First-principles data

HfSc3Ru6Ni2 [R3m] / PET-OMat-S (machine-learned potential) / energy of formation -0.4 eV/atom
Ge$_{8}$SiC$_{7}$ [P3m1, #156], under an applied pressure of 1.5 GPa / rev-vdW-DF2 / volume 13 Å³/atom